Simulation summary

AuCuHgSSnTe3 (Cm) / r²SCAN+rVV10 / total magnetic moment per atom: 0.0 Bohr magnetons per atom
BGe3Hf5 (P63/mcm) / r2SCAN / total magnetic moment per atom: 0.0 Bohr magnetons per atom
rocksalt GaN (Fm-3m) / r²SCANh / total magnetic moment per atom: 0.0 Bohr magnetons per atom
Hg2O7Ru2 pyrochlore / r²SCAN+rVV10 / total magnetic moment per atom: 0.0 Bohr magnetons per atom
Ga4SnSb2Te (I-4) / HSE06 / total magnetic moment per atom: 0.0 Bohr magnetons per atom
SiTa4Te4 (Pbam) / r²SCAN+rVV10 / total magnetic moment per atom: 0.0 Bohr magnetons per atom
Tm-Ni-Ga compound Tm4Ni3Ga (Pmm2) / r2SCAN (remark: 4f moments left out) / total magnetic moment per atom: 0.0 Bohr magnetons per atom
silver aluminum oxide (AgAl5O8) (F-43m) / r²SCAN+rVV10 / total magnetic moment per atom: 0.0 Bohr magnetons per atom
Tl2PbZrSe4 (C2/c) / r2SCAN / total magnetic moment per atom: 0.0 Bohr magnetons per atom
palmierite-type Ba3Nb2O8 (R-3m) / r²SCAN+rVV10 / total magnetic moment per atom: 0.0 Bohr magnetons per atom
lanthanum uranium oxide (La3U2O10) (C2/m) / HSE06 (remark: the magnetic order is undecided) / total magnetic moment per atom: 0.1 Bohr magnetons per atom
La24LuGa7O48 (Cm) / r²SCANh / total magnetic moment per atom: 0.0 Bohr magnetons per atom